Computed values

Task: estimate the r²SCAN+D3(BJ) result for C₁₈H₁₄O₂S₂ [P1̄].
Answer: enthalpy of formation -0.1 eV atom⁻¹

Task: estimate the r²SCAN result for HfZr2Ag [P4/mmm] (-2% biaxial strain in the (110) plane).
Answer: electronic density of states near the Fermi level (within about 0.2 eV) 0.783 states/eV per atom, average Fermi velocity 2.959 10⁵ m/s, strain-induced change in total energy 8.031 meV atom⁻¹ and half-trace of the in-plane stress tensor (compression negative) -3.114 GPa